r2SCAN predicts that trigonal Yb3Co2H12 in P-3m1 has an interband part of Im ε(ω) at a photon energy of 0.5 eV of 19, an interband part of Im ε(ω) at a photon energy of 0.75 eV of 10, an interband part of Im ε(ω) at a photon energy of 1 eV of 6.2, an interband part of Im ε(ω) at a photon energy of 1.25 eV of 5.1, an interband part of Im ε(ω) at a photon energy of 1.5 eV of 3.2 and an interband part of Im ε(ω) at a photon energy of 2 eV of 1.0.
r2SCAN gives monoclinic Na2US3 in C2/m an atomic volume of 23 Å³/atom.
r2SCAN predicts that rhombohedral Ba2Sc2Mg15 in R-3m has a Ba 5d contribution to N(EF) in states per eV per Ba atom of 1.15 and a Sc 3d contribution to N(EF) in states per eV per Sc atom of 1.62.
r2SCAN+rVV10 gives monoclinic OsBr6Cl in C2/c a net magnetic moment μ of 0.0 μB/atom.
r2SCAN+rVV10 gives tetragonal Li4Ba2TlBi3 in P-4m2 a shortest Li–Bi bond length of 2.74 Å, a shortest Li–Tl bond length of 2.89 Å and a shortest Ba–Bi bond length of 3.67 Å.
r2SCAN gives rhombohedral Sc8GeAs3Te4 in R-3m a bulk modulus B0 of 77 GPa.
r2SCAN gives orthorhombic Y2CoZn in Amm2 an electron occupation of the 4d subshell per yttrium atom of 2.3, a centroid of the occupied Y 4d PDOS (EF = 0) of -1.58 eV, an electron occupation of the 3d subshell per cobalt atom of 7.9, a centroid of the occupied Co 3d PDOS (EF = 0) of -1.85 eV, an electron occupation of the 3d subshell per zinc atom of 9.9 and a centroid of the occupied Zn 3d PDOS (EF = 0) of -7.40 eV.
r2SCAN gives tetragonal Y4Pd15Sn in P4/mmm a ΔHf of -0.8 eV per atom.
r2SCAN predicts that orthorhombic YPdSn in Pnma has a real relative permittivity (n² − k²) at 633 nm of 0.86 and an imaginary relative permittivity (2nk) at 633 nm of 14.
r2SCAN+rVV10 gives trigonal BaCaN in P3m1 a shortest Ca–N bond length of 2.49 Å and a shortest Ba–N bond length of 2.66 Å.
r2SCAN gives Sc6Sb5As in C2/m an atomic volume of 25 Å³/atom.
r2SCAN+U+rVV10 gives trigonal AgCuNpCl6 in P-31c an electron occupation of the 4d subshell per silver atom of 9.9, a DOS-weighted average of E − E_VBM over occupied Ag 4d states of -2.35 eV, an electron occupation of the 3d subshell per copper atom of 9.9, a DOS-weighted average of E − E_VBM over occupied Cu 3d states of -1.27 eV, an electron occupation of the 6d subshell per neptunium atom of 2.1 and an electron occupation of the 5f subshell per neptunium atom of 3.9.